Calculated properties

interstitial Ir in amorphous Ta$_{2}$O$_{5}$, defect charge 0, ensemble average over cells by HSE06 on r²SCAN geometries (remark: not checked against measurements; a learned potential made the glass) => energy barrier to migrate 10 Å from the most stable site 1.46 eV
amorphous In-Ga oxide (In:Ga = 1:2), Ga atom (bonded to 4 O; 3.88 Å from the defect) at an O vacancy (charge 0; the missing O was bonded to 3 Ga; nearest metals Ga at 1.5 Å, In at 2.2 Å, Ga at 2.8 Å, Ga at 2.9 Å and Ga at 3.4 Å) by DFT-r2SCAN (remark: not checked against measurements; a learned potential made the glass; with the core hole its sign may differ) => initial-state Ga 1s core-level binding energy shift relative to the Ga average in the defect-free film -0.35 eV, initial-state Ga 1s core-level binding energy shift relative to the same atom in the defect-free structure -0.17 eV
prereaction adduct in the vapor-phase silylation CuI + Si$_{2}$Cl$_{6}$ → Cu(SiCl$_{3}$) + SiCl$_{3}$I, in the singlet electronic state by r²SCAN-D4//ωB97X-D3(BJ) (remark: not checked against measurements) => ΔH(298 K) relative to separated reactants -89.3 kJ mol⁻¹
adsorbed OH on fluorinated bixbyite-phase In$_{2}$O$_{3}$(111) with an F density of 10.1 nm⁻², associative (non-dissociative) adsorption at 0.56 nm⁻² by r²SCAN+rVV10 (remark: one of several forms of this termination; a bond of the surface opens) => distortion energy of the surface on adsorption 0.44 eV, energy cost of distorting the adsorbate from its free geometry to its adsorbed geometry 0.06 eV, interaction energy of the deformed adsorbate and surface -1.72 eV, adsorption energy contribution from nonlocal vdW correlation -0.14 eV, change in zero-point energy upon adsorption 0.09 eV, highest harmonic wavenumber of the adsorbate 2738 cm⁻¹
rutile TiO$_{2}$ codoped with 1 Gd_Ti and 1 Ta_Ti per 16 f.u., most stable configuration found, fully relaxed cell, monoclinic Cm, parent rutile axes with a ≤ b, monodomain, constant strain, T = 0 K by DFT (LDA) (remark: the same calculation in r2SCAN+rVV10 missed its lab check; the rutile cell can't hold a distortion that may lower it; a very soft mode makes the permittivity uncertain along one axis; functionals disagree on how polar it is; the cell is polar, so this may be a frozen ferroelectric's response; undoped rutile TiO2 comes out much too soft) => mean static dielectric constant ε$_{0}$ 560, static ε$_{r}$ (E ∥ a) 294, static permittivity ε$_{b}$ 294, static permittivity parallel to the c axis 1100
amorphous indium gallium oxide with an atomic In:Ga ratio of 3:1, O atom (bonded to 1 In and 2 Ga; 3.66 Å from the defect) at an O vacancy (charge 0; the missing O was bonded to 4 In; nearest metals In at 1.8 Å, In at 2.0 Å, In at 2.4 Å, In at 2.6 Å and In at 3.3 Å) by DFT-r2SCAN (remark: such values missed their lab check; a learned potential made the glass; it may ionize in a larger cell) => ¹⁷O C_Q 2.90 MHz, electric field gradient asymmetry parameter 0.34
(0001) face of bare rhenium, ordered monolayer of the thiol C10H5F17S (R-SH → RS* + ½ H2, R = 1H,1H,2H,2H-perfluorodecyl), 2.54 molecules/nm², 1 per cell by rev-vdW-DF2 (remark: this kind of calculation missed its lab check) => height of the monolayer's topmost atom above that of the uncoated surface, excluding hydrogen atoms 11.5 Å
diamond-cubic Ge in Fd-3m, P on Ge's site next to a vacancy of Ge, net spin 1 μB at charge 0 and 0 μB at charge -1 by DFT-HSE06 (remark: the spin is unsure; depends on the cell's size; from an extrapolated curve; such barriers missed their lab check, and real ones can be far lower) => classical hole capture barrier at charge -1 from the configuration coordinate diagram 0.05 eV
Si$_{0.5}$Ge$_{0.5}$(100)-(2×1) with the dangling bond of every dimer atom saturated by one Cl, N atom (in H8NSi3; bonded to 3 Si) of reacted trisilylamine (split into ClH8NSi3 (with Cl from the slab, with no bond to the surface) and H (on Ge)), at a coverage of 0.82/nm² by r²SCAN on r²SCAN+rVV10 geometries (remark: one random arrangement of the alloy; other products may be lower) => initial-state Bader charge of N (no core hole) -2.31 e, N Bader charge (core-hole state, incl. hole charge) -1.73 e, increase in the adsorbate's Bader electron population with the core hole (an overestimate of the charge transfer) 0.10
SnS$_{2}$ in P$\bar{3}$m1, #164, 1T, (0001)[$\bar{1}$100] shear, other stresses relaxed by r²SCAN+rVV10 (remark: this method missed its lab check; the indices depend on the axes' setting, which may be turned 180° about c from the usual one) => ideal shear strength (first maximum of the true stress) 0.94 GPa, theoretical shear strength normalised by the shear modulus 0.097
the reaction NiCl2* + Al* → AlCl* + NiCl* on Al/Ni-terminated NiAl(110) precovered with 12.8 Al per nm², 0.94 nm² cell by harmonic transition-state theory on r²SCAN+rVV10//rev-vdW-DF2 (remark: the same calculation in rev-vdW-DF2 missed its lab check on clean surfaces' barriers; it may split as it lands; the surface itself rearranges; the barrier may be too low, as DFT didn't follow the whole path; a lower minimum lies just before the saddle; DFT didn't follow the whole path; may be too fast, as any rise to the separated fragments isn't counted) => common logarithm of the rate constant of the forward reaction in s⁻¹ per site, at 200 °C and unit coverages 13.0, common logarithm of the rate constant of the forward reaction in s⁻¹ per site, at 300 °C and unit coverages 13.1, common logarithm of the rate constant of the forward reaction in s⁻¹ per site, at 400 °C and unit coverages 13.1
beta-Ga$_{2}$O$_{3}$ in C2/m, #12, (Li$_{Ga}$–Zr$_{Ga}$) defect complex, charge state -1, at the Ga site coordinated by 6 O at 1.94–2.07 Å by DFT-r2SCAN (remark: such values missed their lab check) => initial-state O 1s core-level shift ΔE$_{B}$ with respect to the perfect crystal for the atom at 3.3 Å from the defect centre -1.38 eV, initial-state O 1s core-level shift ΔE$_{B}$ with respect to the perfect crystal for the atom at 3.4 Å from the defect centre -1.08 eV, initial-state O 1s core-level shift ΔE$_{B}$ with respect to the perfect crystal for the atom at 3.5 Å from the defect centre -0.15 eV, initial-state O 1s core-level shift ΔE$_{B}$ with respect to the perfect crystal for the atom at 3.6 Å from the defect centre -0.33 eV
[VO(OH)$_{3}$](aq) + C$_{6}$H$_{8}$O$_{7}$(aq) = [VO(C$_{6}$H$_{6}$O$_{7}$)(OH)(H$_{2}$O)](aq) + H$_{2}$O, ligand, in any protonation state: citrate by r²SCAN-D4/SMD//B3LYP-D4 with no outer waters (remark: not checked against measurements, and ωB97M-V/SMD's mean absolute error on binding constants is 9.3 log units) => log K at 25 °C 2.3
wurtzite AlN, (Be$_{Al}$–Si$_{Al}$) defect complex, defect charge 0, C1 point symmetry by PBEsol at r²SCAN's lattice => mean Si–N distance (defect Si to 4 N neighbours) 1.781 Å, mean Be–N distance (defect Be to 3 N neighbours) 1.795 Å
monoclinic-phase (001) HfO$_{2}$ on top of a-SiO$_{2}$, O vacancy with 2 Al in place of 2 Hf beside it (charge 0; 1.3 Å into the monoclinic HfO2 from the interface; nearest its centre are O at 2.1 Å, Al at 2.2 Å and Al at 2.3 Å) in a stack by PBEsol on HSE06 geometries (remark: atoms' shifts narrowly missed their lab check; one small model of the interface) => defect-induced chemical shift of the oxygen 1s binding energy (initial state, one atom, higher-valued of 2 environments at 3.1 Å from the defect centre) -0.07 eV, change in initial-state Hf 4f binding energy caused by the defect at one atom 3.1 Å from its centre 0.00 eV, change in initial-state O 1s binding energy caused by the defect at one atom 3.2 Å from its centre -0.75 eV, change in initial-state O 1s binding energy caused by the defect at one atom 3.3 Å from its centre 0.03 eV, initial-state O 1s BE shift due to the defect for the atom with the lower of 2 distinct values 3.4 Å from its center -0.22 eV, defect-induced chemical shift of the oxygen 1s binding energy (initial state, one atom, higher-valued of 2 environments at 3.4 Å from the defect centre) 0.04 eV
reaction SiH3CH3* → SiH2CH3* + H* on Si-terminated MnP-type RhSi(011) (axes b < a < c) precovered with 4.4 PF3 per nm², lateral cell area: 1.58 nm² by harmonic transition-state theory on optB88-vdW//rev-vdW-DF2 (remark: the same calculation in rev-vdW-DF2 missed its lab check on clean surfaces' barriers) => 200 °C forward rate constant, log10(k/s⁻¹) 8.5, 300 °C forward rate constant, log10(k/s⁻¹) 8.8, 400 °C forward rate constant, log10(k/s⁻¹) 9.1, base-10 logarithm of the per-site reverse rate constant in s⁻¹ at 300 °C and unit coverages 8.3
porous organosilicate glass (SiCOH) with a CH3:Si ratio of 2:3 (Si$_{27}$C$_{18}$O$_{45}$H$_{54}$ model), reaction Si-CH3 + H2S → Si-SH + CH4 of one molecule with one Si-CH3 bond, at one 1.84 Å bond picked as typical, with the attacked Si bonded to O at 1.62, O at 1.62, O at 1.64 and C at 1.84 Å, and the leaving C to H at 1.09, H at 1.09, H at 1.10 and Si at 1.84 Å at angles of 111°, 111° and 111° to the bond by PBE0-D3(BJ) on r²SCAN+rVV10 geometries (remark: not checked against measurements; the glass is a bond-switching model) => encounter complex energy relative to the infinitely separated molecule and glass -0.36 eV
pristine GaN(10$\bar{1}$0) surface, etch step Cl2(g) → Cl (on 1 Ga and 1 N) + Cl (on 1 Ga) (Cl2 breaking its Cl-Cl bond), A = 0.99 nm² per surface cell by ωB97M-V//r²SCAN+rVV10 (remark: not checked against measurements) => ΔE of the same dissociation (separated reactants → most stable product found, not necessarily bonded as written) -3.26 eV
NbB$_{2}$ in P6/mmm, #191, vacancy-assisted Au migration, substitutional on the Nb site, paired with V_Nb by DFT-r2SCAN (remark: this method missed its lab check; the ideal crystal is unstable in this method) => activation energy for diffusion with a frozen-in vacancy concentration 4.59 eV
the reaction AlH(CH3)2* → AlH(CH3)* + CH3* on Al-terminated RuAl(100) precovered with 13.0 F per nm², 1.07 nm² cell by r²SCAN+rVV10//rev-vdW-DF2 (remark: this method puts whole depositions too far uphill; the surface itself rearranges; a bond is so stretched that an adsorbate may be little more than its pieces; the layer rearranges into a higher form than its reference, and a lower one may exist) => reaction energy with each species adsorbed separately -2.23 eV
gaseous V(NHMe)4, name: tetrakis(methylamido)vanadium by ωB97X-D3(BJ) => centre-to-ligand V–N distance 1.849 Å, min ∠N-V-N 106 deg, maximum N–V–N valence angle 115 deg
O in-diffusion at Sc-terminated ScSi(010), c < a < b axes, O loading 10.3 atoms/nm² (6 per cell), one atom—the most weakly bound—going from its preferred surface site to its preferred site ≤ 2.15 Å deep, rest of the layer on the surface by BEEF-vdW on rescaled rev-vdW-DF2 geometries (remark: not checked against measurements; metastable, as a structure with a displaced host atom lies lower; a lower minimum on the outer side makes the barrier from there higher; the saddle leads to a state with another adatom moved; not the effective barrier, as the route passes a lower minimum that would trap the atom) => transition-state energy relative to the initial state, excluding zero-point energy 0.79 eV
Si$_{2}$N$_{2}$O in Cmc2$_{1}$, #36, Cl$_{i}$ defect, lowest-energy structure on the migration pathway by DFT-HSE06 (remark: not checked against measurements) => minimum eigenvalue of the elastic dipole tensor P(q = +1), electron chemical potential at the VBM (positive for a defect that expands the host) 3.2 eV, intermediate principal component of the defect elastic dipole in charge state +1, Fermi energy at the valence-band maximum, positive for a defect that expands the host 5.5 eV, largest principal value of the elastic dipole tensor in charge state +1 with the Fermi level at the VBM (positive for lattice expansion) 6.7 eV
decomposition of Al(CH$_{3}$)$_{3}$Cl* to Al(CH$_{3}$)$_{3}$* + Cl* over aluminum-terminated Al$_{3}$Ta(110) with preadsorbed carbon (8.6 atoms/nm²), lateral cell area: 1.4 nm² by harmonic transition-state theory on rev-vdW-DF2 (remark: this method missed its lab check on clean surfaces' barriers; the surface itself rearranges; the layer rearranges into a lower form than its reference; the layer has a lower arrangement that the search missed; counts from the reactant's rearranged layer; may include a further rebuilding of the surface) => 200 °C forward rate constant, log10(k/s⁻¹) 9.4, 300 °C forward rate constant, log10(k/s⁻¹) 10.2, 400 °C forward rate constant, log10(k/s⁻¹) 10.8
4-atom Pd cluster on bare β-Si$_{3}$N$_{4}$(0001), lowest-energy structure found, unreacted with the surface by rev-vdW-DF2 (remark: the same calculation in r2SCAN+rVV10 missed its lab check; a much lower form may have been missed; the surface is metastable, as it has a lower form) => island binding energy per atom with respect to well-separated adatoms (> 0 if bound) -0.09 eV, single-atom removal energy, referenced to an isolated adatom on the surface -0.43 eV, E$_{form}$ per atom (vs. bulk metal) 0.06 eV, average binding energy per atom of the supported cluster, free-atom reference (positive = bound) 3.96 eV, fragmentation energy into adsorbed clusters of 2 and 2 atoms -0.43 eV
the reaction HCOOH* → CHOH* + O* on Pt(111) by harmonic transition-state theory on optB88-vdW//rev-vdW-DF2 (remark: the same calculation in rev-vdW-DF2 missed its lab check on barriers) => 200 °C forward rate constant, log10(k/s⁻¹) -4.1, 300 °C forward rate constant, log10(k/s⁻¹) -1.4, 400 °C forward rate constant, log10(k/s⁻¹) 0.6, base-10 logarithm of the per-site reverse rate constant in s⁻¹ at 300 °C and unit coverages 6.6, common logarithm of the reaction probability per molecule striking the surface from the gas at 300 °C -12.4
monoclinic (P21/c) Hf0.5Zr0.5O2 with La on 12.5% of the cation sites and F on 6.25% of the anion sites, stress-free, one quasi-random Hf14Zr14La4O60F4 cell by DFT-HSE06 (remark: not checked against measurements) => direction-averaged optical permittivity 4.22
hydroxylated alpha-Al$_{2}$O$_{3}$ (0001) carrying 15.3 × 10¹⁴ bridging OH/cm², band of the O-H stretch of weakly hydrogen-bonded OH bonded to two Al (2 modes per cell) at the reacting site before the step O-H* + (O)2MoF4* → (O)3MoF3* + HF (earlier: MoF6 binds at O-H and loses F as HF, then the grafted group loses F as HF to another O-H), A$_{cell}$ = 1.4 nm² by r²SCAN+rVV10 (remark: such values missed their lab check in r2SCAN+rVV10; rough for a hydrogen-bonded group) => fundamental frequency in the Morse oscillator model 3609 cm⁻¹
gaseous SrCp2, name: bis(cyclopentadienyl)strontium by binary-encounter-Bethe (BEB) theory on G0W0 levels//ωB97X-D3(BJ) (remark: this method missed its lab check) => maximum of the total ionization cross section σ$_{ion}$(E) for electron collisions 28.5 Å²
complex of Rh(CH3)Cl2 with In(CH3)2Cl formed when RhCl3 and In(CH3)3 exchange ligands in the gas phase, singlet by ωB97X-D3(BJ) => In–Cl distance (bond formed in the reaction) 2.33 Å, Mayer bond order for the indium–chlorine bond established in the course of the reaction 0.99
an extra W atom in amorphous Si3N4, charge +4, Fermi level at mid-gap, mean over cells' lowest sites by r²SCAN+rVV10 on r²SCAN geometries (remark: not checked against measurements; a learned potential made the glass; the guest binds to a flaw of the glass in some cells; the glass settled further in some cells) => incorporation energy with respect to bulk W 6.69 eV, solution energy relative to an isolated W atom -1.67 eV
Mo5Si3 in I4/mcm, interstitial N next to a vacancy of Mo, vacancy on the 16k Mo site, in a hole beside the vacant site by DFT-r2SCAN => Ω$_{rel}$ (supercell size: 192 sites) 1.5 Å^3, nearest defect atom–Si distance 1.77 Å, N defect to vacant-site-center distance 2.04 Å, Bader net charge of the nitrogen atom forming the defect -2.12 e